* diamond cubic Si, complex of a substitutional Pd dopant and a H interstitial, charge 0, spin 1/2, about C1 symmetry, nucleus: Si with 1 H at 1.70 Å, 3 Si at 2.32 to 2.37 Å and 1 Pd at 2.44 Å, 4.04 Å from the atom with the most spin: HSE06 (remark: the isotropic part lacks core polarization) isotropic part of the ²⁹Si hyperfine tensor -18.3 MHz, ²⁹Si anisotropic HFCC A_aniso (A∥ = A_iso + 2A_aniso) -11.1 MHz
* Ga1 In1 O4 Zn1 [P2/m, #10], missing O atom, ordered cation arrangement, at the O site with 3 In and 1 Zn nearest neighbours, mean distance 2.12 Å, net magnetization 1 μB in charge state +1 and 0 μB in charge state 0, metastable structure in charge state 0: HSE06 (remark: one charge is never the lowest (negative U)) configuration-coordinate difference ΔQ between the q = +1 and q = 0 equilibrium geometries 5.86 amu^½ Å, largest atom displacement on changing charge state, +1/0 0.61 Å
* BF(a) + H(a) → HF(a) + B(a) on Ru(0001): optB88-vdW//rev-vdW-DF2 (remark: the same calculation in rev-vdW-DF2 missed its lab check) activation barrier with respect to the separately adsorbed reactants 2.51 eV
* amorphous SiO₂ with a surface Si-CH₃ density of 4.1 nm⁻², O atom (in OH; bonded to H, and to Si of the surface; donating an H bond to O) of reacted H2O2 (split into OH (on Si) and CH4O (with CH3 from the slab, with no bond to the surface)), adsorbate coverage of 0.69 per nm²: r2SCAN+rVV10 (remark: one small patch, and a learned potential made the glass; other products may be lower) r(O-H) 0.98 Å, r(O_ads–Si_surf) 1.60 Å, hydrogen-bond distance from the donated H to the O acceptor 1.69 Å, Δz above the uppermost heavy atom of the adsorbate-free surface -0.6 Å